Calculated properties

Formula & System & Functional & Remark & Result \\
\hline
C_O near the a-SiO2/a-InGaZnO4 interface (model 2) & 6.6 Å into the amorphous InGaZnO4 from interface 1 & HISS & one site in one model; a metastable level in HSE06; includes a wider rearrangement of the stack; an unsure charge correction; the same calculation in HSE06 missed its lab check & E(+3/+2) − EV, with EV of amorphous InGaZnO4 2.05 eV \\
near-interface oxygen vacancy in a-Al2O3/a-InGaZnO4 & 2.4 Å into the amorphous InGaZnO4 from interface 1, at a site bonded to 2 Ga + 1 Zn & HISS & one site in one model; the glass itself may hold the carrier; a nearby site is lower; a lower state of another sort isn't counted; not converged with the cell's size; a lower structure may be missing; the same calculation in HSE06 missed its lab check & E(+2/0) − EV, with EV of amorphous InGaZnO4 3.25 eV \\